Calculated properties

(101) surface of α-cristobalite SiO2 with a single-silanol density of 4.9 nm⁻², etch step (*O)3SiF + HF(g) → (*O)2SiF2 + *OH (HF breaking the Si-O back bond; biaxially strained by -2%), simulation box with 1.57 nm² in-plane area by r2SCAN+rVV10 => zero-point correction to the activation barrier (from the adsorbed state) -0.07 eV, zero-point correction to the transition-state energy (relative to the separated reactants) 0.01 eV, zero-point correction to the adsorption energy before reaction 0.08 eV, zero-point correction to the reaction energy (from the separated reactants to the product) 0.10 eV